Task: estimate the transition-state theory on optB88-vdW//r2SCAN+rVV10 result for the reaction [C2F3O2]* + Mo(CO)6 → [C2F3O2]Mo(CO)5* + CO at a full inhibitor layer of CF3COOH (bound by CF3COOH + OH* → C2O2F3* + H2O; 3.4 per nm²), less one molecule per cell, on a-SiO2 with a surface OH coverage of 4.1 per nm² (cell footprint 1.45 nm², gas pressure set to 10 Pa) (remark: not checked against measurements; an unconfirmed saddle; one patch of a glass that a learned potential made; the separated products may be too high; the slab has a lower form; with estimated vibrations).
Answer: log10 of the net rate per site in s⁻¹ at 150 °C, ignoring competing reactions -8.5, log10 of the net rate per site in s⁻¹ at 250 °C, ignoring competing reactions -6.8 and log10 of the net rate per site in s⁻¹ at 350 °C, ignoring competing reactions -5.6

Q: What does HSE06 + transition-state theory with a kT/h prefactor give for the near-interface indium dangling bond (backed by two phosphorus atoms and one oxygen atom) in a stack of Al2O3 on indium-terminated InP(001) (0.4 Å into the InP from interface 2, the lower cation-terminated (001) face of InP against Al2O3, total charge 0, reaction: In• + H2O → In-OH + H) (remark: one path at one site in one model; the released atom ends up bonded, not free; the products have a lower arrangement; not checked against measurements)?
A: The log10 of the backward rate constant in s⁻¹, including ZPE correction, at 125 °C is 8.3 and the log10 of the backward rate constant in s⁻¹, including ZPE correction, at 400 °C is 10.4.

Q: What does HSE06-D3(BJ)//r2SCAN+rVV10 give for the etch step (*Si)3Si(NH2) + HF(g) → (*Si)2SiF(NH2) + *SiH (HF breaking the Si-Si back bond) on (111)-oriented silicon in which every top surface atom carries one H atom (computational cell spanning 1.15 nm² in the surface plane) (remark: its k-points omit Γ, so the gap may be too wide)?
A: The calculated energy gap E_g of the thin slab with its surface states prior to the reaction is 1.85 eV, the energy of the highest occupied state of the initial slab, referenced to vacuum is -5.04 eV, the E_LUMO (slab, before reaction, vs. vacuum) is -3.19 eV, the calculated energy gap E_g of the thin slab with its surface states at the transition state is 1.84 eV and the calculated thin-slab energy gap with the products still on the surface, taking surface states into account is 1.82 eV.

Task: estimate the r2SCAN + spin-orbit coupling + Boltzmann transport with a constant mean free path result for InNi2La2 (Pbam) (r2SCAN cell and atomic positions, with b > a > c) (remark: the same calculation in r2SCAN missed its lab check; so anisotropic that a polycrystal's value can lie far from the mean).
Answer: apparent carrier concentration from the magnitude of the mean Hall coefficient at 295 K 1.68 ×10²² cm⁻³ and Hall mobility per nm of mean free path at 295 K 1.69 cm²/(V s)

Q: What does DFT (r2SCAN) give for an In atom (with a share of the trapped electrons; neighbours O at 2.11, 2.14, 2.28 and 2.57 Å; nearest metal In at 2.87 Å; 2.08 Å from the defect) at an O vacancy (charge 0; the missing O was bonded to 2 In and 2 Ga; nearest metals In at 2.1 Å, In at 2.1 Å, Ga at 2.1 Å, Ga at 2.4 Å and In at 3.5 Å) in amorphous In-Ga-Zn oxide (In:Ga:Zn = 3:2:1) (remark: a learned potential made the glass)?
A: The s-electron gain inside the atomic sphere vs. the same atom with no defect is 0.11.

Task: estimate the DFT (r2SCAN) result for a Ga atom (bonded to 5 O; 3.73 Å from the defect) at interstitial H (charge -1; as H on metal; nearest metals Ga at 1.6 Å, Ga at 2.3 Å, Ga at 2.6 Å, Ga at 2.7 Å and Ga at 3.1 Å) in amorphous Ga2O3 (remark: such values missed their lab check; a learned potential made the glass; usually not the lowest form at this charge; includes a lasting rearrangement of the glass).
Answer: quadrupole interaction constant C_Q of the ⁷¹Ga nucleus -17.5 MHz and EFG asymmetry parameter η 0.48

Task: estimate the DFT (r2SCAN) result for substitutional N on the O site in amorphous In-Ga-O (In:Ga = 1:2) (charge 0, with N bonded to Ga at 1.95 Å, Ga at 1.99 Å, Ga at 2.05 Å, Ga at 2.11 Å) (remark: a learned potential made the glass).
Answer: Bader charge of that N -1.26 e

Task: estimate the rev-vdW-DF2 result for the reaction AlF2I* → AlF2* + I* on Al/Ni-terminated NiAl(110).
Answer: r(Al···I) of the scissile bond in the transition structure 4.02 Å, abs(ν_imag) at the TS, rigid slab 20 1/cm, net QTAIM charge on the adsorbate in the transition state -0.29 e and zero-point energy contribution to the forward activation barrier -0.01 eV

Q: What does DFT (r2SCAN) give for a Zn atom (neighbours O at 1.83, 1.88 and 1.97 Å; nearest metal Zn at 2.80 Å; 2.24 Å from the defect) at interstitial H (charge +1; as a hydroxyl; nearest metals Zn at 2.2 Å, Ga at 2.4 Å, Zn at 2.6 Å, Zn at 2.7 Å and In at 2.7 Å) in InGaZnO4 quenched into the amorphous state at 270 K ps⁻¹ (remark: not checked against measurements; a learned potential made the glass; without the cell's charged background, about 0.2 eV higher per unit of positive charge; with the core hole its sign may differ)?
A: The initial-state contribution to the Zn 1s binding energy shift from the average over Zn atoms in the defect-free film is 1.36 eV and the initial-state Zn 1s core-level shift (CLS) from the same atom's binding energy in the pristine structure is 0.72 eV.

Task: estimate the ωB97X-D3(BJ) result for gaseous COBr2 (name: carbonyl bromide).
Answer: C-O internuclear distance 1.171 Å, center-to-ligand C-Br separation 1.906 Å, Br–C–Br angle 112 ° and Br–C–O valence angle 124 °

Task: estimate the rev-vdW-DF2 result for atomic hydrogen adsorbed on rhodium (111) with nitrogen preadsorbed at 4.0 atoms/nm² (1.01 nm² of surface per periodic cell).
Answer: net atoms-in-molecules (AIM) charge of the adsorbate -0.13 e, work-function difference between the surface with and without the adsorbate 0.00 eV and highest adsorbate normal-mode frequency (harmonic approximation) 1149 1/cm

Q: What does LDA on rescaled PBEsol geometries give for the step along [011] on the (100) surface of Al (Fm-3m) (unreconstructed, one layer high, from the vicinal (5 -1 1) surface with terraces 7.1 Å wide) (remark: the same calculation in r2SCAN+rVV10 missed its lab check)?
A: The ledge formation energy per edge repeat unit is 117 meV and the E_step per unit length is 41.4 meV/Å.

Task: estimate the HSE06 on r2SCAN geometries result for a Ga atom (neighbours O at 1.88, 1.91, 1.93, 1.99 and 1.99 Å; nearest metal In at 2.71 Å; 4.28 Å from the defect) at an O vacancy (charge +1; the missing O was bonded to 3 Ga; nearest metals Ga at 1.7 Å, Ga at 1.9 Å, Ga at 2.6 Å, Ga at 3.4 Å and Zn at 3.4 Å) in amorphous oxide with a metal composition of In:Ga:Zn = 1:2:1 (remark: not checked against measurements; a learned potential made the glass; this method's Ga and In couplings were 30 to 70% too small in two measured radicals; the isotropic part lacks core polarization; this form is never the stable one in HSE06).
Answer: A_iso(⁶⁹Ga) 22.2 MHz, ⁶⁹Ga principal HFCC (smallest in magnitude) 20.5 MHz, intermediate-magnitude principal value of the ⁶⁹Ga hyperfine tensor 20.8 MHz and largest-magnitude principal value of the ⁶⁹Ga hyperfine tensor 25.4 MHz

Task: estimate the LDA on r2SCAN geometries result for the (111) coherent twin boundary in aluminum arsenide (AlAs) (F-43m) (twinned by rotation, not reflection, both in-plane axes shortened by 2%).
Answer: change in electron potential energy across the fault in the direction of the cation face 0.015 eV

Q: What does rev-vdW-DF2 give for adsorbed WOCl4 on clean RuAl(110) (adsorbed as the whole molecule, 1.00 per square nanometre) (remark: at best metastable, as a reacted form is lower in r2SCAN+rVV10)?
A: The shortest adsorbate–surface W–Ru distance is 2.72 Å.

Q: What does DFT (r2SCAN) give for an O atom (bonded to 2 Ga and 1 Zn at 1.84 to 1.95 Å) in amorphous oxide with a metal composition of In:Ga:Zn = 1:4:1 (undefected host, quenched structure no. 1) (remark: such values missed their lab check; a learned potential made the glass)?
A: The ¹⁷O quadrupole coupling constant (C_Q) is 4.43 MHz and the EFG asymmetry parameter η is 0.45.

Task: estimate the r2SCAN+rVV10 result for one Sb atom on unsupported monolayer h-BN with a di-vacancy defect (at its adsorption site) (remark: this method missed its lab check).
Answer: perpendicular distance from the mid-plane of the sheet 1.19 Å

Task: estimate the r2SCAN ΔSCF on r2SCAN+rVV10 geometries result for an Al atom (in C2H6Al; bonded to 2 C, and to 2 F of the surface) of reacted AlMe2Cl (split into C2H6Al (on Al and F) and Cl (on Al)) on AlN(0001), with three F for every four top Al atoms (coverage 1.00 per nm²) (remark: not checked against measurements; the slab has an unscreened polarization field; other products may be lower).
Answer: Al 2p3/2 binding energy shift relative to Al bonded to 2 C and Cl in gas-phase AlMe2Cl 1.04 eV, initial-state part of the Al 2p3/2 shift (relative to Al bonded to 2 C and Cl in gaseous AlMe2Cl) 1.96 eV and final-state (screening) part of the Al 2p3/2 shift (relative to Al bonded to 2 C and Cl in gaseous AlMe2Cl) -0.92 eV

Task: estimate the r2SCAN+rVV10 result for one H2 molecule in glassy Nb2O5 (most favorable site in one cell, center to nearest glass atom 2.79 Å before insertion, shortest contact after insertion 2.54 Å for H–O) (remark: not checked against measurements; a learned potential made the glass).
Answer: E(host + dissolved gas) − E(host) − E(free gas) -0.14 eV and change in zero-point energy on dissolution 0.09 eV

Task: estimate the DD-PBE0 on HSE06 geometries result for the N interstitial (N_i) in alpha-alumina (R-3c) (net charge +1, spin quantum number 1, approx. C1 local symmetry) (remark: a lower, rearranged state exists; the ground state is unsure).
Answer: integrated spin density summed over all Al sites 0.06 electrons, integrated spin density summed over all N sites 1.16 electrons and integrated spin density summed over all O sites 0.78 electrons

Q: What does binary-encounter-Bethe (BEB) theory on Hartree-Fock orbitals with an ωB97M-V threshold give for gaseous TiCl3(NEtMe) (name: trichloro(ethylmethylamido)titanium) (remark: not checked against measurements; Hartree-Fock's electronic state may differ from DFT's)?
A: The electron-impact total ionization cross section (TICS) at 10 eV is 0.0883 Å², the electron-impact total ionization cross section (TICS) at 12 eV is 0.359 Å², the electron-impact total ionization cross section (TICS) at 15 eV is 2.04 Å², the electron-impact total ionization cross section (TICS) at 20 eV is 6.96 Å², the electron-impact total ionization cross section (TICS) at 30 eV is 14.0 Å² and the electron-impact total ionization cross section (TICS) at 50 eV is 20.1 Å².

Task: estimate the rev-vdW-DF2 result for an adsorbed O atom on CoSi(100) with mixed Co–Si termination (O at its most stable site, 1.3 atoms/nm²).
Answer: signed vertical distance of O above the clean slab's top atoms 1.01 Å, nearest-neighbor O–Si distance 1.75 Å, nearest-neighbor O–Co distance 1.98 Å and Bader charge on O -1.46 e

Q: What does r2SCAN+rVV10 give for the band of the O-H stretch of OH bonded to two Hf (one mode per cell) at the reacting site after the step OH* + CF3COOH → O2CCF3* + H2O on hydroxylated monoclinic HfO2(-111) with terminal and bridging OH densities of 2.3 and 2.3 nm⁻² respectively (cell covering 1.3 square nanometres) (remark: such values missed their lab check in r2SCAN+rVV10; the product may have lower forms)?
A: The ω_harm is 3796 1/cm, the anharmonicity-corrected wavenumber (Morse model) is 3609 1/cm and the vibrational wavenumber in the harmonic approximation with hydrogen exchanged for deuterium is 2764 1/cm.

Q: What does LAK on r2SCAN geometries give for an O atom (neighbours In at 2.11 Å (which has 7 O), In at 2.13 Å (5 O), In at 2.17 Å (4 O), In at 2.27 Å (7 O); 2.96 Å from the defect) at an O vacancy (charge +1; the missing O was bonded to 3 In and 1 Ga; nearest metals In at 2.1 Å, In at 2.2 Å, In at 2.5 Å, Ga at 3.2 Å and Ga at 3.2 Å) in amorphous In-Ga oxide (In:Ga = 1:1) (remark: not checked against measurements; a learned potential made the glass; this form is never the stable one in HSE06)?
A: The ¹⁷O isotropic hfcc is -77.0 MHz, the ¹⁷O hyperfine tensor eigenvalue closest to zero is -66.0 MHz, the ¹⁷O hyperfine principal value (intermediate in magnitude) is -66.0 MHz and the largest-magnitude ¹⁷O A-tensor principal component is -99.0 MHz.

Task: estimate the harmonic transition-state theory on r2SCAN+rVV10//rev-vdW-DF2 result for the reaction Al(iPr-amd)(CH3)2* → Al(CH3)2* + iPr-amd* on Al-terminated θ-CuAl2(001) (iPr-amd: N,N'-diisopropylacetamidinate) (remark: the same calculation in rev-vdW-DF2 missed its lab check on barriers).
Answer: lg(k_fwd/s⁻¹) at 200 °C 8.2, lg(k_fwd/s⁻¹) at 300 °C 9.2, lg(k_fwd/s⁻¹) at 400 °C 10.0, log10 of the reverse rate constant in s⁻¹ at 300 °C, per site at unit coverages 6.5 and log10 of the reactive uptake coefficient per gas-surface collision at T = 300 °C -3.1

Q: What does vdW-DF2 give for SiMe3F adsorbed on bare Co(0001) (adsorbed as the whole molecule, 1.19 per square nanometre) (remark: the same calculation in r2SCAN+rVV10 missed its lab check; at best metastable, as a reacted form is lower in r2SCAN+rVV10)?
A: The electronic adsorption energy ΔE_ads, exothermic negative is -0.36 eV.

Task: estimate the DLPNO-CCSD(T)/CBS//B3LYP-D4 plus ωB97M-V/SMD solvation result for Si-H bond breaking in SiH3-H (etch species: OH⁻, solvent: water) (plus 3 explicit H2O, etchant conc. 1 M, proceeding associatively) (remark: this method missed its lab check).
Answer: Gibbs free energy change from the separated reactants to the product complex at 25 °C -72.2 kJ/mol

Task: estimate the detailed balance with unit sticking on RPBE//rev-vdW-DF2 result for adsorbed HN(CH3)2 on Al-terminated Al3Ti(110) (remark: the same calculation in rev-vdW-DF2 missed its lab check on binding energies).
Answer: log10 k_des(200 °C) in s⁻¹ 12.3, log10 k_des(300 °C) in s⁻¹ 13.0 and log10 k_des(400 °C) in s⁻¹ 13.5

Task: estimate the HSE06 on r2SCAN+rVV10 geometries result for Hf0.5Zr0.5O2, orthorhombic Pbca, antipolar, V_O site fraction 1.56%, uncompensated (-2% biaxial strain relative to the polar phase's (001) plane, lowest-energy orientation for this phase, one Hf16Zr16O63 SQS cell) (remark: not checked against measurements).
Answer: relative energy (polar Pca2_1 film = 0) -44.0 meV per formula unit

Task: estimate the B2GP-PLYP-D3(BJ)//ωB97X-D3(BJ) result for the gas-phase dissociative electron attachment e⁻ + AlCl2(NMe2) → AlCl2⁻ + NMe2 (remark: not checked against measurements).
Answer: minimum energy thermochemically required for the reaction at 0 K 1.77 eV

Task: estimate the harmonic transition-state theory on rev-vdW-DF2 result for the reaction CHCHCHCHC* → CCHCHCHC* + H* on Al-terminated γ-TiAl(110) (remark: this method missed its lab check on barriers).
Answer: lg(k_fwd/s⁻¹) at 200 °C 10.6, lg(k_fwd/s⁻¹) at 300 °C 11.0, lg(k_fwd/s⁻¹) at 400 °C 11.3 and log10 of the reverse rate constant in s⁻¹ at 300 °C, per site at unit coverages 5.6

Q: What does ωB97M-V without VV10//ωB97X-D3(BJ) give for gaseous HfF3 (name: hafnium trifluoride)?
A: The total dipole moment is 0.00 D.